Calculated properties

Within HSE06-D3(BJ)//r2SCAN+rVV10 with a CCSD(T) cluster correction, the etch step (*Si)(*SiH)2SiH + Br(g) → (*Si)(*SiH)2Si• + HBr(g) (Br• taking H) on Si(110) with a single hydrogen atom chemisorbed on each first-layer silicon atom (simulation cell of 1.25 nm²) (remark: not checked against measurements) is found to have an energy required to desorb the volatile reaction product of 0.13 eV.
Within HSE06, Fᵢ–Fe_Ga in GaN (gallium nitride) (charge -1, spin 5/2, about Cs symmetry, nucleus: N with 3 Ga at 1.90 to 1.99 Å and 1 Fe at 2.04 Å, 2.04 Å from the atom with the most spin, mean of 2 alike) is found to have a PAW-sphere p spin population of the atom of 0.098 electrons.
Randomly placed Re atoms on Ni sites in NiAl in Pm-3m (11.8 per 100 lattice sites, or 24% of the Ni sites) was studied in PBEsol, where its atomic RMSD from ideal lattice sites equals 0.09 Å and its largest principal strain against the perfect crystal at equal volume, in any cell, uncertain by up to 2 points equals 0.4 %.
An O atom (bonded to 1 In and 2 Ga; 3.29 Å from the defect) at an O vacancy (charge +2; the missing O was bonded to 1 In and 2 Ga; nearest metals Ga at 2.1 Å, Ga at 2.3 Å, In at 2.4 Å, Ga at 3.1 Å and Ga at 3.2 Å) in a-In-Ga-O (cation ratio In:Ga = 1:5) was studied in r2SCAN (remark: such values missed their lab check; a learned potential made the glass; includes a lasting rearrangement of the glass), where its ¹⁷O quadrupolar coupling constant C_Q equals 5.26 MHz and its electric field gradient asymmetry parameter equals 0.69.